Relaxed structures from a DFT study of interstitial B at the C core of the Lomer edge dislocation in SiC (F-43m)

They can include metastable forms and reference structures, such as a clean host or a free molecule. Learned potentials proposed many of the starting structures, and made any amorphous part.

The defect in the dipole's cell (BC280Si280, charge +3), relaxed in r2SCAN:
561
Lattice="15.3561 -15.482 -1.5404 15.3562 15.482 1.5401 0 0 12.3218" pbc="T T T"
Si 15.308 -13.822 0.001
C 16.954 -12.724 0.001
C 13.885 -12.644 0.001
Si 15.76 -9.393 0.001
Si 18.831 -9.443 0.001
Si 12.759 -9.305 0.002
Si 9.729 -9.073 0.002
C 20.43 -8.353 0.001
C 14.281 -8.261 0.001
C 17.314 -8.303 0.001
C 8.168 -8.182 0.002
C 11.289 -8.192 0.002
Si 6.642 -5.152 0.002
Si 9.724 -5.149 0.002
Si 12.737 -5.061 0.002
Si 15.733 -4.983 0.002
Si 18.818 -4.948 0.002
Si 21.961 -4.885 0.001
Si 25.119 -4.886 0.001
C 8.184 -4.178 0.002
C 5.173 -4.057 0.002
C 11.196 -4.059 0.002
C 14.165 -3.904 0.002
C 17.215 -3.857 0.002
C 20.337 -3.788 0.002
C 26.746 -3.791 0.001
C 23.54 -3.693 0.001
Si 7.035 -1.037 0.001
Si 9.335 -1.037 0.002
Si 4.176 -0.675 0.002
Si 12.196 -0.674 0.001
Si 1.125 -0.581 0.002
Si 15.247 -0.581 0.002
Si 18.349 -0.515 0.002
Si 28.735 -0.512 0.006
Si 21.535 -0.37 0.003
Si 25.539 -0.402 -0.01
C 15.059 -14.9 1.541
Si 14.103 -11.565 1.549
Si 17.132 -11.633 1.543
C 18.758 -10.561 1.541
C 15.668 -10.488 1.541
C 12.701 -10.362 1.545
Si 8.177 -7.159 1.549
Si 11.28 -7.162 1.549
Si 14.296 -7.187 1.544
Si 17.329 -7.19 1.542
Si 20.434 -7.206 1.542
Si 23.541 -7.212 1.542
C 6.633 -6.175 1.543
C 9.732 -6.177 1.541
C 12.781 -6.115 1.543
C 15.789 -6.08 1.542
C 18.866 -6.073 1.542
C 21.985 -6.036 1.542
Si 8.184 -3.169 1.543
Si 5.247 -3.012 1.543
Si 11.123 -3.01 1.543
Si 14.039 -2.817 1.543
Si 17.093 -2.756 1.542
Si 20.247 -2.669 1.542
Si 26.835 -2.678 1.542
Si 23.532 -2.55 1.542
C 6.769 -2.048 1.542
C 9.601 -2.049 1.542
C 3.925 -1.757 1.542
C 12.445 -1.758 1.542
C 15.464 -1.669 1.542
C 18.558 -1.608 1.542
C 28.522 -1.603 1.542
C 21.769 -1.474 1.542
C 25.314 -1.482 1.542
Si 6.233 1.436 1.542
Si 10.14 1.435 1.542
Si 3.044 1.597 1.542
Si 13.328 1.598 1.542
Si 16.42 1.661 1.542
Si 19.445 1.756 1.542
Si 27.65 1.758 1.542
Si 24.834 1.926 1.542
Si 22.261 2.077 1.542
C 8.183 2.407 1.542
C 4.773 2.655 1.542
C 11.596 2.654 1.542
C 14.768 2.756 1.542
C 17.83 2.83 1.542
C 20.737 3.056 1.542
C 26.304 3.118 1.542
C 23.637 3.359 1.542
B 25.03 4.17 1.541
Si 6.621 5.943 1.542
Si 9.75 5.942 1.542
Si 12.899 6.037 1.542
Si 15.975 6.085 1.542
Si 18.977 6.167 1.542
Si 21.977 6.29 1.542
C 8.185 7.109 1.542
C 11.296 7.128 1.542
C 14.414 7.177 1.542
C 17.448 7.22 1.542
C 20.451 7.279 1.542
Si 18.989 10.416 1.542
Si 12.91 10.53 1.542
Si 15.995 10.496 1.542
C 14.511 11.627 1.543
C 17.561 11.58 1.542
C 25.069 5.183 2.967
Si 15.325 -13.821 3.085
C 13.918 -12.65 3.083
C 16.968 -12.724 3.082
Si 15.758 -9.394 3.085
Si 18.831 -9.443 3.082
Si 12.759 -9.307 3.098
Si 9.727 -9.207 3.09
C 20.43 -8.353 3.082
C 14.281 -8.261 3.083
C 17.314 -8.303 3.082
C 8.19 -8.221 3.061
C 11.262 -8.231 3.061
Si 6.643 -5.155 3.085
Si 9.724 -5.153 3.085
Si 12.736 -5.064 3.085
Si 15.732 -4.984 3.083
Si 18.818 -4.948 3.082
Si 21.96 -4.885 3.082
Si 25.119 -4.886 3.082
C 8.185 -4.179 3.082
C 5.174 -4.059 3.083
C 11.195 -4.06 3.082
C 14.163 -3.906 3.083
C 17.214 -3.857 3.082
C 20.337 -3.788 3.081
C 26.746 -3.791 3.082
C 23.54 -3.693 3.082
Si 7.036 -1.037 3.083
Si 9.335 -1.037 3.083
Si 4.176 -0.675 3.082
Si 12.196 -0.675 3.083
Si 1.126 -0.581 3.082
Si 15.247 -0.581 3.082
Si 18.349 -0.515 3.082
Si 28.735 -0.512 3.077
Si 21.535 -0.37 3.08
Si 25.539 -0.402 3.093
C 5.893 0.377 3.082
C 10.478 0.375 3.083
C 2.793 0.516 3.082
C 13.577 0.514 3.082
C 16.667 0.577 3.082
C 19.766 0.677 3.081
C 27.311 0.698 3.074
C 24.356 1.048 3.101
C 22.727 1.084 3.077
Si 8.186 3.575 3.082
Si 4.909 3.76 3.082
Si 11.465 3.759 3.082
Si 14.602 3.849 3.082
Si 17.645 3.917 3.083
Si 20.577 4.097 3.089
C 6.593 4.782 3.082
C 9.776 4.781 3.082
C 12.969 4.92 3.082
C 16.064 4.992 3.082
C 19.045 5.11 3.081
C 21.985 5.28 3.081
Si 11.293 8.274 3.082
Si 14.401 8.288 3.082
Si 17.434 8.29 3.082
Si 20.445 8.305 3.084
C 9.74 9.446 3.082
C 12.861 9.407 3.082
C 15.938 9.403 3.082
C 18.946 9.367 3.082
Si 14.635 12.725 3.082
Si 17.687 12.664 3.082
C 16.262 13.817 3.082
Si 26.578 4.095 3.184
Si 23.449 4.286 3.166
C 15.066 -14.903 4.622
Si 14.089 -11.563 4.627
Si 17.131 -11.631 4.623
C 18.759 -10.561 4.622
C 15.666 -10.488 4.622
C 12.681 -10.375 4.624
Si 8.188 -7.188 4.622
Si 11.268 -7.189 4.622
Si 14.293 -7.19 4.625
Si 17.328 -7.19 4.623
Si 20.434 -7.206 4.622
Si 23.541 -7.212 4.622
C 6.643 -6.189 4.617
C 9.732 -6.187 4.618
C 12.771 -6.129 4.617
C 15.788 -6.08 4.622
C 18.866 -6.073 4.622
C 21.985 -6.036 4.622
Si 8.185 -3.172 4.624
Si 5.248 -3.014 4.624
Si 11.122 -3.013 4.624
Si 14.038 -2.819 4.623
Si 17.092 -2.756 4.622
Si 20.248 -2.668 4.621
Si 26.836 -2.677 4.624
Si 23.534 -2.548 4.623
C 9.601 -2.05 4.623
C 6.769 -2.05 4.623
C 3.927 -1.758 4.623
C 12.444 -1.759 4.623
C 15.463 -1.67 4.623
C 18.558 -1.608 4.621
C 28.523 -1.6 4.617
C 21.771 -1.472 4.62
C 25.318 -1.486 4.628
Si 6.237 1.436 4.622
Si 10.138 1.435 4.622
Si 3.052 1.598 4.623
Si 13.323 1.598 4.622
Si 16.41 1.662 4.623
Si 27.67 1.747 4.637
Si 19.425 1.756 4.626
Si 22.236 2.074 4.638
Si 24.834 2.069 4.64
C 8.184 2.406 4.622
C 4.777 2.655 4.622
C 11.594 2.654 4.622
C 14.761 2.756 4.622
C 17.813 2.83 4.622
C 20.697 3.048 4.623
C 26.389 3.035 4.645
C 23.544 3.308 4.642
Si 6.621 5.943 4.622
Si 9.75 5.942 4.622
Si 12.899 6.037 4.622
Si 15.975 6.085 4.623
Si 18.978 6.166 4.625
Si 21.978 6.285 4.636
C 8.185 7.11 4.622
C 11.296 7.128 4.622
C 14.414 7.177 4.622
C 17.448 7.219 4.622
C 20.451 7.277 4.621
Si 18.989 10.415 4.623
Si 12.91 10.53 4.622
Si 15.995 10.496 4.622
C 14.511 11.627 4.621
C 17.562 11.579 4.622
C 25.073 5.255 6.149
Si 15.324 -13.82 6.162
C 13.918 -12.652 6.162
C 16.969 -12.724 6.162
Si 15.756 -9.393 6.162
Si 18.831 -9.442 6.162
Si 12.749 -9.313 6.162
Si 9.728 -9.203 6.163
C 20.43 -8.353 6.162
C 14.279 -8.263 6.162
C 17.314 -8.303 6.162
C 8.186 -8.208 6.162
C 11.268 -8.218 6.162
Si 6.65 -5.166 6.162
Si 9.723 -5.162 6.162
Si 12.73 -5.074 6.162
Si 15.732 -4.985 6.162
Si 18.818 -4.947 6.162
Si 21.961 -4.884 6.162
Si 25.119 -4.885 6.162
C 8.186 -4.184 6.162
C 5.179 -4.066 6.162
C 11.193 -4.065 6.162
C 14.159 -3.912 6.162
C 17.213 -3.857 6.162
C 20.337 -3.788 6.161
C 26.747 -3.791 6.163
C 23.54 -3.692 6.162
Si 7.037 -1.037 6.162
Si 9.336 -1.037 6.163
Si 4.179 -0.675 6.162
Si 12.195 -0.675 6.162
Si 1.13 -0.582 6.163
Si 15.245 -0.581 6.162
Si 18.347 -0.516 6.163
Si 28.741 -0.519 6.164
Si 21.539 -0.372 6.165
Si 25.541 -0.379 6.167
C 5.895 0.377 6.162
C 10.477 0.376 6.163
C 2.797 0.516 6.162
C 13.575 0.514 6.162
C 16.663 0.577 6.162
C 19.76 0.674 6.163
C 27.328 0.673 6.164
C 22.723 1.064 6.164
C 24.361 1.061 6.164
Si 8.186 3.575 6.162
Si 4.91 3.76 6.163
Si 11.464 3.76 6.162
Si 14.601 3.85 6.163
Si 17.646 3.918 6.163
Si 20.592 4.1 6.167
Si 26.492 4.101 6.183
Si 23.531 4.288 6.179
C 6.594 4.782 6.162
C 9.776 4.781 6.162
C 12.968 4.92 6.162
C 16.063 4.993 6.162
C 19.047 5.109 6.162
C 22.008 5.267 6.162
Si 11.294 8.275 6.162
Si 14.402 8.288 6.162
Si 17.436 8.289 6.163
Si 20.448 8.3 6.164
C 9.74 9.446 6.162
C 12.861 9.408 6.162
C 15.939 9.403 6.162
C 18.948 9.365 6.162
Si 14.635 12.727 6.16
Si 17.688 12.664 6.162
C 16.263 13.817 6.161
C 15.066 -14.903 7.702
Si 14.089 -11.563 7.698
Si 17.131 -11.631 7.701
C 18.759 -10.561 7.702
C 15.666 -10.488 7.702
C 12.681 -10.375 7.701
Si 8.188 -7.188 7.703
Si 11.268 -7.189 7.703
Si 14.294 -7.189 7.7
Si 17.328 -7.19 7.702
Si 20.434 -7.205 7.702
Si 23.541 -7.211 7.703
C 6.643 -6.189 7.708
C 9.732 -6.187 7.707
C 12.772 -6.129 7.708
C 15.788 -6.08 7.703
C 18.866 -6.072 7.703
C 21.986 -6.035 7.703
Si 8.185 -3.172 7.701
Si 5.249 -3.015 7.701
Si 11.122 -3.013 7.701
Si 14.037 -2.819 7.701
Si 17.092 -2.756 7.702
Si 20.248 -2.669 7.703
Si 26.835 -2.674 7.703
Si 23.536 -2.545 7.703
C 9.601 -2.051 7.702
C 6.77 -2.05 7.701
C 3.928 -1.758 7.702
C 12.444 -1.76 7.702
C 15.462 -1.67 7.702
C 18.557 -1.609 7.703
C 28.528 -1.609 7.702
C 21.767 -1.48 7.703
C 25.317 -1.481 7.703
Si 6.237 1.436 7.702
Si 10.138 1.435 7.703
Si 3.053 1.598 7.702
Si 13.323 1.598 7.702
Si 16.409 1.662 7.702
Si 19.427 1.757 7.703
Si 27.662 1.755 7.702
Si 22.244 2.081 7.703
Si 24.833 2.077 7.703
C 8.184 2.406 7.703
C 4.779 2.655 7.703
C 11.593 2.654 7.703
C 14.761 2.757 7.702
C 17.812 2.83 7.702
C 20.698 3.047 7.703
C 26.386 3.042 7.703
C 23.544 3.314 7.703
Si 6.622 5.943 7.703
Si 9.75 5.942 7.703
Si 12.899 6.038 7.703
Si 15.975 6.086 7.703
Si 18.981 6.166 7.703
Si 21.988 6.279 7.703
C 8.185 7.11 7.703
C 11.296 7.128 7.703
C 14.414 7.178 7.703
C 17.449 7.22 7.703
C 20.454 7.274 7.703
Si 18.991 10.414 7.702
Si 12.91 10.53 7.703
Si 15.996 10.496 7.702
C 14.512 11.628 7.701
C 17.564 11.579 7.702
Si 15.325 -13.821 9.24
C 13.918 -12.65 9.241
C 16.968 -12.724 9.242
Si 15.758 -9.394 9.239
Si 18.831 -9.443 9.242
Si 12.759 -9.307 9.227
Si 9.727 -9.207 9.235
C 20.43 -8.353 9.243
C 14.282 -8.261 9.242
C 17.314 -8.303 9.243
Si 6.644 -5.155 9.24
Si 9.724 -5.153 9.24
Si 12.736 -5.064 9.24
Si 15.733 -4.984 9.242
Si 18.819 -4.947 9.243
Si 21.961 -4.884 9.243
Si 25.119 -4.885 9.243
C 8.185 -4.179 9.242
C 5.175 -4.059 9.242
C 11.195 -4.06 9.242
C 14.163 -3.906 9.242
C 17.214 -3.857 9.243
C 20.338 -3.787 9.244
C 26.747 -3.791 9.242
C 23.54 -3.692 9.243
Si 7.036 -1.038 9.242
Si 9.336 -1.038 9.242
Si 4.179 -0.675 9.242
Si 12.195 -0.675 9.242
Si 1.13 -0.582 9.242
Si 15.245 -0.582 9.242
Si 18.347 -0.516 9.242
Si 28.741 -0.519 9.241
Si 21.539 -0.372 9.24
Si 25.541 -0.379 9.238
C 5.895 0.377 9.242
C 10.477 0.375 9.243
C 2.797 0.516 9.242
C 13.575 0.514 9.242
C 16.663 0.576 9.242
C 19.76 0.674 9.243
C 27.328 0.673 9.241
C 22.723 1.064 9.241
C 24.361 1.061 9.241
Si 8.186 3.575 9.243
Si 4.91 3.76 9.242
Si 11.464 3.76 9.243
Si 14.601 3.85 9.242
Si 17.646 3.918 9.242
Si 20.592 4.1 9.238
Si 26.492 4.101 9.222
Si 23.531 4.288 9.226
C 6.594 4.782 9.243
C 9.776 4.781 9.243
C 12.968 4.92 9.243
C 16.063 4.993 9.243
C 19.047 5.109 9.243
C 22.008 5.267 9.243
Si 11.294 8.275 9.243
Si 14.402 8.289 9.243
Si 17.435 8.29 9.242
Si 20.447 8.301 9.241
C 9.74 9.447 9.243
C 12.862 9.408 9.243
C 15.938 9.404 9.243
C 18.948 9.366 9.243
Si 14.637 12.723 9.243
Si 17.69 12.663 9.242
C 16.265 13.815 9.243
C 8.19 -8.221 9.263
C 11.263 -8.231 9.263
C 25.073 5.255 9.256
C 15.059 -14.9 10.784
Si 14.103 -11.565 10.775
Si 17.132 -11.633 10.782
C 18.758 -10.561 10.783
C 15.668 -10.488 10.783
C 12.701 -10.362 10.779
Si 8.177 -7.159 10.776
Si 11.28 -7.162 10.776
Si 14.296 -7.187 10.781
Si 17.329 -7.19 10.783
Si 20.434 -7.206 10.783
Si 23.541 -7.212 10.783
C 6.633 -6.175 10.782
C 9.732 -6.177 10.784
C 12.781 -6.115 10.782
C 15.789 -6.079 10.783
C 18.866 -6.073 10.783
C 21.986 -6.036 10.783
Si 8.184 -3.169 10.782
Si 5.247 -3.012 10.782
Si 11.123 -3.01 10.782
Si 14.039 -2.817 10.782
Si 17.093 -2.756 10.783
Si 20.248 -2.667 10.784
Si 26.836 -2.676 10.781
Si 23.534 -2.548 10.782
C 6.769 -2.048 10.783
C 9.601 -2.049 10.783
C 3.926 -1.757 10.783
C 12.445 -1.758 10.783
C 15.464 -1.669 10.783
C 18.558 -1.608 10.784
C 28.522 -1.6 10.788
C 21.771 -1.472 10.786
C 25.318 -1.486 10.778
Si 6.237 1.436 10.783
Si 10.138 1.435 10.783
Si 3.052 1.598 10.782
Si 13.323 1.598 10.783
Si 16.41 1.661 10.782
Si 27.67 1.747 10.768
Si 19.425 1.756 10.779
Si 22.236 2.074 10.767
Si 24.834 2.069 10.765
C 8.184 2.406 10.783
C 4.777 2.654 10.783
C 11.594 2.654 10.783
C 14.761 2.756 10.783
C 17.813 2.83 10.783
C 20.697 3.048 10.782
C 26.389 3.035 10.76
C 23.544 3.308 10.763
Si 6.621 5.943 10.783
Si 9.75 5.942 10.783
Si 12.899 6.037 10.783
Si 15.975 6.085 10.783
Si 18.978 6.166 10.78
Si 21.978 6.285 10.769
C 8.185 7.11 10.783
C 11.296 7.128 10.783
C 14.414 7.178 10.783
C 17.448 7.22 10.783
C 20.451 7.278 10.783
Si 18.99 10.416 10.782
Si 12.91 10.53 10.783
Si 15.995 10.497 10.784
C 14.512 11.628 10.785
C 17.562 11.579 10.783
Si 26.579 4.095 12.221
Si 23.448 4.286 12.239
C 5.893 0.377 12.323
C 10.478 0.376 12.323
C 2.793 0.516 12.323
C 13.578 0.515 12.323
C 16.667 0.577 12.323
C 19.766 0.677 12.324
C 27.311 0.698 12.331
C 24.356 1.048 12.304
C 22.727 1.084 12.328
Si 8.186 3.575 12.323
Si 4.909 3.76 12.323
Si 11.465 3.759 12.323
Si 14.602 3.849 12.323
Si 17.645 3.917 12.322
Si 20.577 4.097 12.316
C 6.593 4.782 12.323
C 9.776 4.781 12.323
C 12.969 4.92 12.323
C 16.064 4.992 12.324
C 19.045 5.11 12.324
C 21.984 5.28 12.324
Si 11.293 8.275 12.323
Si 14.401 8.288 12.323
Si 17.434 8.29 12.323
Si 20.445 8.305 12.321
C 9.74 9.446 12.323
C 12.861 9.408 12.323
C 15.938 9.403 12.324
C 18.946 9.367 12.323
Si 14.635 12.727 12.326
Si 17.688 12.664 12.323
C 16.262 13.817 12.324
C 25.069 5.183 12.438
